[r²SCAN+rVV10] bare Cu(111), reaction [C5HF6O2]* + HfCp(NMe2)3 → NMe2* + [C5HF6O2]Hf(C5H5)(NMe2)2* (HfCp(NMe2)3 = (cyclopentadienyl)tris(dimethylamido)hafnium) at a full inhibitor layer of hexafluoroacetylacetone (enol) (bound by Hhfac → C5HO2F6* + ½ H2; 2.7 per nm²), less one molecule per cell,, 1.48 nm² cell: Bader charge of the reacting Cu atom at the transition state = 0.21 e, Bader charge of the reacting O atom at the transition state = -1.19 e, Bader charge of the reacting Hf atom at the transition state = 2.40 e, Bader charge of the reacting N atom at the transition state = -1.11 e
[r²SCAN+rVV10] Cu2O(100) with 5.6 bridging OH per nm² (a model of copper's native oxide), reaction butanal → C4H7O* + H* (as an enolate), 1.43 nm² cell: Bader charge of the reacting Cu atom at the transition state = 0.64 e, Bader charge of the reacting C atom at the transition state = -0.17 e, Bader charge of the reacting H atom at the transition state = 0.59 e